DFT results

According to r2SCAN+U, CoICl in Pna21 has a magnetization M of 0.00 μ_B/atom.

At the r2SCAN+rVV10 level, antimonselite (antimony selenide) shows a magnetization M of 0.00 μ_B/atom.

According to r2SCAN+rVV10, Sr₃Ir₄Zn₈ in No. 139 has a magnetization M of 0.00 μ_B/atom.

At the r2SCAN+D4 level, Lu(OH)2Cl in P21/m shows a magnetization M of 0.00 μ_B/atom.

At the DFT (r2SCAN) level, half-Heusler ThRhSb shows a magnetization M of 0.00 μ_B/atom.

According to r2SCAN+U, Na₂Ac₂V₃O₁₀ in No. 139 has a magnetization M of 0.00 μ_B/atom.

According to DFT-PBE, TbPdCu₄ in No. 216 (remark: 4f moments left out) has a magnetization M of 0.00 μ_B/atom.

At the DFT (r2SCAN) level, Li₃Fe₅O₈ in No. 1 shows a magnetization M of 0.19 μ_B/atom.

According to DFT (r2SCAN), (N3S4)(HSO4) in P1 has a magnetization M of 0.00 μ_B/atom.

According to DFT-PBE, vacancy-ordered double perovskite potassium hexabromoosmate has a magnetization M of 0.22 μ_B/atom.

According to DFT (r2SCAN), K₃PdO₃ in No. 2 has a magnetization M of 0.00 μ_B/atom.

According to DFT-PBE, aluminum oxyfluoride (AlOF) in No. 62 has a magnetization M of 0.00 μ_B/atom.

At the DFT (r2SCAN) level, Rb₂Sr₂Ir₂O₉ in No. 187 (remark: the magnetic order is undecided) shows a magnetization M of 0.00 μ_B/atom.

According to r2SCANh, Lu₂SeF₄ in No. 136 has a magnetization M of 0.00 μ_B/atom.

At the r2SCAN+U level, Ba₂LuWO₆ in No. 166 shows a magnetization M of 0.00 μ_B/atom.

At the DFT (r2SCAN) level, La₄AsP₂ in No. 36 shows a magnetization M of 0.10 μ_B/atom.

At the r2SCAN+rVV10 level, BaYAgS₃ in No. 12 shows a magnetization M of 0.00 μ_B/atom.

At the r2SCAN+rVV10 level, Co₄Mn₅S₈Cl₂ in No. 115 shows a magnetization M of 0.00 μ_B/atom.

At the DFT (r2SCAN) level, Na₈Zn₂Tl₃In₃ in No. 160 shows a magnetization M of 0.00 μ_B/atom.

At the r2SCAN+rVV10 level, PtUN₂Br₂ in No. 51 shows a magnetization M of 0.00 μ_B/atom.

According to DFT-PBE, UWB₄ in No. 65 has a magnetization M of 0.16 μ_B/atom.

At the r2SCAN+rVV10 level, In₂SbPo₂ in No. 164 shows a magnetization M of 0.00 μ_B/atom.

According to DFT (r2SCAN), hexagonal rubidium hexafluorogermanate in No. 186 has a magnetization M of 0.00 μ_B/atom.

According to DFT (r2SCAN), BaTlSn in P63/mmc has a magnetization M of 0.00 μ_B/atom.

According to DFT (r2SCAN), SbB₃S₆ in No. 9 has a magnetization M of 0.00 μ_B/atom.

According to DFT (LDA), Heusler Co₂NbAl in No. 225 has a magnetization M of 0.43 μ_B/atom. Experimentally, Co2NbAl (Fm-3m) has a saturation moment per atom of 0.338 μB (L2_1).

At the DFT (r2SCAN) level, ZrCuSiAs in No. 129 shows a magnetization M of 0.00 μ_B/atom.

At the r2SCAN+rVV10 level, YIn₃Cl₆ in No. 4 shows a magnetization M of 0.00 μ_B/atom.

According to DFT (r2SCAN), AuCdSn in No. 164 has a magnetization M of 0.00 μ_B/atom.

At the DFT (r2SCAN) level, SrMg₂As₂ in No. 139 shows a magnetization M of 0.00 μ_B/atom.

According to hybrid DFT (HSE06), orthorhombic copper germanium selenide has a magnetization M of 0.00 μ_B/atom.

At the r2SCAN+rVV10 level, K2Nb2O5S in P4mm shows a magnetization M of 0.00 μ_B/atom.